| Formula | Space group | Case | Method | Remark | Result |
|---|---|---|---|---|---|
| Hf5Mn4Ru (110) surface | #123 | 4.4 Å thick film | PBEsol | - | surface energy per unit area 2.2 J/m^2 |
| Nb2Ru6B | Fm-3m | (111) surface, 13.6 Å film | PBEsol | - | DOS near E_F (about ±0.2 eV) 0.967 states/eV per atom |
| In3Se4 | R-3m | Na substituting for In (6-fold site), 1 in 12 | rVV10 | doubtful | ΔE_sub -1.1 eV |
| CrTe4Ti2 | #12 | - | PBEsol+DMFT | - | maximum dynamically screened moment of a d shell in the paramagnetic state 3.542 Bohr magnetons; maximum instantaneous local moment of a d shell 3.754 Bohr magnetons |